Simulation summary

Task: estimate the ωB97M-V//r2SCAN+rVV10 result for EtSH adsorbed on hydroxylated monoclinic ZrO2(-111), with 2.3 terminal OH, 2.3 bridging OH and 2.3 H2O per nm² (non-dissociative adsorption, θ = 0.75 nm⁻²) (remark: not checked against measurements).
Answer: Ead (negative values indicate attraction to the surface) -0.97 eV